{"formula": "Ag adatom on W(110)", "xc": "r²SCAN+rVV10", "distance to the nearest W atom (at its lowest site) [Å]": 2.72, "height above the clean surface's outermost atom (at its lowest site) [Å]": 2.18, "Bader charge (at its lowest site) [e]": -0.19, "magnitude of its Hirshfeld spin moment (at its lowest site) [μB]": 0.00}